Q: What does MACE-MPA-0+D3(BJ) (machine-learned potential) give for Ba3In2As4 (C2/c)?
A: The Debye temperature ΘD from the average sound velocity is 204.8 K.

Q: What does LDA give for ordered GeTe₀.₂₅Se₀.₇₅ (No. 160)?
A: The Debye temperature ΘD from the average sound velocity is 273.8 K.

Q: What does PBEsol give for Mo₃Ta (No. 123)?
A: The Debye temperature ΘD from the average sound velocity is 408.1 K.

Q: What does r2SCAN give for AgLaMgP₂ (No. 156)?
A: The Debye temperature ΘD from the average sound velocity is 357.7 K.